DFT results

Formula; Space group; Method; Remark; Formation energy [eV per atom]
Si3Ge2Sn; P3m1; HSE06 hybrid DFT; doubtful: it includes the strain energy of another functional's geometry; 0.10
Zr3C2S; P6_3/mmc; DFT (PBEsol); -; -1.32